Calculated properties

compound	symmetry	system	method	result
SnPt2S2Se4	P3m1, no. 156	+0.75% uniaxial strain parallel to [0001]	r2SCAN+D3(BJ)	E_strained − E_unstrained 0.028 meV/atom; tension-positive uniaxial stress 0.180 GPa; near-Fermi-level density of states (DOS, window half-width ≈ 0.2 eV) 0.092 states/eV per atom
WMoS2Te2	R3m, no. 160	-	HSE06+D3(BJ)	theoretical Eg 0.6 eV